First-principles data

formula	space group	functional	volume [Å³ per atom]
Sr3Ag	No. 123	r2SCAN meta-GGA	42
Y3Rh2Sn7	No. 65	r2SCAN meta-GGA	24
Cu3MnSe2S2	No. 5	r2SCAN meta-GGA	19
ZrNiZn4	No. 51	r2SCAN meta-GGA	15
YCuGa2Al	No. 119	r2SCAN meta-GGA	18
Y6Mg23Zn	No. 225	r2SCAN meta-GGA	24
Rb2HfSi3O9	No. 176	r2SCAN meta-GGA	15
CsK2PuF6	R3	r²SCAN+U	22